the gas-phase reaction LuCl3 → LuCl2 + Cl was studied in PBE0-D3(BJ), where its Lu-Cl bond distance to the departing ligand in the reactant complex equals 2.390 angstrom, its Σ(Wiberg-Mayer bond orders) to the leaving ligand equals 0.98, its relaxed bond stiffness (inverse compliance) of the bond being cleaved equals 206 N/m, its q<sub>Bader</sub>(LG), reactant (LG = leaving group) equals -0.71 e and its ΔE<sub>elec</sub> for dissociation into unrelaxed fragments equals 502 kJ/mol.